Simulation summary

We ran DD-RSH-CAM on a Te monovacancy in Cu2HgSSiTe3 (Cm) (2a (0.64, 0, 0.19)) (remark: further charges may be stable) and found that its (0/2+) thermodynamic transition level above the valence band edge is 0.03 eV, its (0/2+) thermodynamic transition level below the conduction band edge is 0.93 eV, its (−/0) thermodynamic transition level above the valence band edge is 0.66 eV and its (−/0) thermodynamic transition level below the conduction band edge is 0.30 eV.
When interstitial Te in Cd5S4Te (I-4m2) is calculated with r2SCAN+rVV10 with HSE06 band edges, the (0/2+) thermodynamic transition level above the valence band edge is 0.35 eV and the (0/2+) thermodynamic transition level below the conduction band edge is 1.03 eV.
We ran r2SCAN with HSE06 band edges on a W-on-La antisite defect in LaO8RbW2 (C2/m) and found that its (2+/3+) thermodynamic transition level above the valence band edge is 3.06 eV, its (2+/3+) thermodynamic transition level below the conduction band edge is 2.14 eV, its (+/2+) thermodynamic transition level above the valence band edge is 3.49 eV, its (+/2+) thermodynamic transition level below the conduction band edge is 1.71 eV, its (0/+) thermodynamic transition level above the valence band edge is 3.95 eV and its (0/+) thermodynamic transition level below the conduction band edge is 1.25 eV.
When substitutional Ni on the Hf site in amorphous O66.67Hf16.67Si16.67 (averaged over sites) is calculated with r2SCAN (remark: the same calculation in HSE06 failed its lab check; a learned potential made the glass), the (2−/−) thermodynamic transition level above the valence band edge is 1.61 eV and the (3−/2−) thermodynamic transition level above the valence band edge is 4.31 eV.
When Cr at an interstitial site in molybdenite (MoS2) (P63/mmc) is calculated with HSE06 (remark: further charges may be stable), the (+/2+) thermodynamic transition level above the valence band edge is 0.29 eV and the (+/2+) thermodynamic transition level below the conduction band edge is 1.04 eV.
We ran DD-RSH-CAM on substitutional vanadium on the Zn site in Ba3O12SrW2Zn2 (R3m) (3a (0, 0, 0.12)) (remark: further charges may be stable) and found that its (+/2+) thermodynamic transition level above the valence band edge is 2.94 eV, its (+/2+) thermodynamic transition level below the conduction band edge is 2.63 eV and its (0/+) thermodynamic transition level below the conduction band edge is 1.05 eV.
When substitutional Al on the Ge site in clinopyroxene CaGe2O6Zn (C2/c) is calculated with HSE06, the (−/0) thermodynamic transition level above the valence band edge is 1.08 eV and the (−/0) thermodynamic transition level below the conduction band edge is 3.42 eV.
When O on Sb's site in CuAu-ordered Ga2SbAs (P-4m2) is calculated with HSE06, the (−/+) thermodynamic transition level above the valence band edge is 0.17 eV and the (−/+) thermodynamic transition level below the conduction band edge is 0.49 eV.